Within r²SCAN, a dilute Ge solute in Hf2N (P42/mnm) is found to have a ΔH_sol(Ge) of 1.18 eV, a solution energy of Ge at the solubility limit of 3.09 eV and a ΔV per Ge atom of 20.8 Å³.

Experimentally, BeO (P63mc) has a density of 3000 kg/m³ (300 K) and a cohesive energy of 280.55 kcal/mol, or 6.0829 eV per atom (single crystal, atomization enthalpy at 298.15 K). Within r²SCAN, wurtzite beryllium monoxide (P63mc, hexagonal) is found to have a density ρ of 3.02 g/cm3, a formation energy with respect to competing phases of -2959 meV per atom and a cohesion energy of 6.28 eV atom⁻¹.

Within the study of doping limits (r2SCAN+rVV10, against HSE06's band edges), Ba4Sb4Te11 (Pnnm) is found to have a CBM energy minus n-type Fermi-level pinning energy of 0.014 eV.

Within r2SCAN+rVV10, Pd3S4 (R-3m, rhombohedral) is found to have a computed band gap of 0.00 eV.

Interstitial F in ScHf4N5 (R-3m) was studied in r²SCAN, where its binding energy E_b of one inserted F atom equals 0.81 eV, its effective volume of one added fluorine atom equals 11.5 Å³ and its change in total magnetic moment of the cell on adding one F atom equals 0.00 μ_B.

Within r2SCAN+U+rVV10, a CrNbO6Ti(110) slab (Pc, monoclinic) is found to have a surface energy per unit area of 1.60 J m-2.

Within HSE, CaLaMgO6Sb (Pc, monoclinic) is found to have a computed band gap of 5.67 eV.

Within HSE, ZrMoN (P4/nmm) is found to have a computed band gap of 0.00 eV.